{"compound": "GeCl2", "space_group": "Fdd2", "method": "DD-RSH-CAM with spin-orbit coupling", "calculated excess of the least direct gap over the band gap by DD-RSH-CAM [eV]": 0.48}
{"compound": "NbB₃", "space_group": "P6/mmm, No. 191", "method": "r2SCAN meta-GGA", "density [g/cm³]": 5.29, "cohesive energy [eV/atom]": 6.71, "states at Fermi level [per eV per atom]": 0.21}
{"compound": "LuKF₄", "space_group": "Cmcm, No. 63", "method": "r2SCAN meta-GGA", "shear modulus [GPa]": 19, "Young's modulus [GPa]": 48}
{"compound": "CuTi₂H₂", "space_group": "I4/mmm, No. 139", "method": "r2SCAN+D3", "density [g/cm³]": 5.48, "energy above competing phases [meV/atom]": 57, "states at Fermi level [per eV per atom]": 0.61}
{"compound": "Pt₂NaSb₂", "space_group": "P4/nmm, No. 129", "method": "r2SCAN meta-GGA", "magnetic moment [μB per atom]": 0.0}
{"compound": "RbSbB₂O₆", "space_group": "Cc, No. 9", "method": "DFT (PBE)", "formation energy [eV per atom]": -2.0}
{"compound": "LuCuSn", "space_group": "F-43m", "system": "no spin", "method": "DFT (PBE)", "formation energy [eV per atom]": -0.5}
{"compound": "B₆S", "space_group": "R-3m, No. 166", "method": "r2SCAN meta-GGA", "volume [Å³ per atom]": 9}